vdW-DF run on Ga₄GeSi₃Te₄ (Cm) finished: volume = 30.4 Å³ per atom